{"formula": "Cr2ZrTe4", "sg": "P-3m1", "xc": "r2SCAN+rVV10", "total magnetic moment per atom [μB/atom]": 0.90}
{"formula": "PbZn(BO3)2", "sg": "P21/c", "xc": "r2SCAN+rVV10", "total magnetic moment per atom [μB/atom]": 0.00}
{"formula": "Cs2KSiF7", "sg": "P4/mbm", "xc": "r2SCAN+rVV10", "total magnetic moment per atom [μB/atom]": 0.00}
{"formula": "LaPd4ThS8", "sg": "I-4", "xc": "r2SCAN+rVV10", "total magnetic moment per atom [μB/atom]": 0.00}
{"formula": "PtCu", "sg": "P-6m2", "xc": "DFT-PBEsol", "total magnetic moment per atom [μB/atom]": 0.00}
{"formula": "SrZn2As2", "sg": "P-3m1", "xc": "DFT-r2SCAN", "total magnetic moment per atom [μB/atom]": 0.00}
{"formula": "BaYB12", "sg": "P4/mmm", "xc": "r2SCAN+rVV10", "total magnetic moment per atom [μB/atom]": 0.00}
{"formula": "Al5Cr2V5O18", "sg": "P-1", "xc": "r2SCANh", "total magnetic moment per atom [μB/atom]": 0.00}